{"formula": "InScO3", "sg": "#161", "xc": "rSCAN", "remark": "doubtful", "me* [mₑ]": 0.40}
{"formula": "Li6PAs", "sg": "P-6m2", "case": "+4.5% biaxial strain in the (10-10) plane", "xc": "DFT-PBEsol", "me* [mₑ]": 0.31}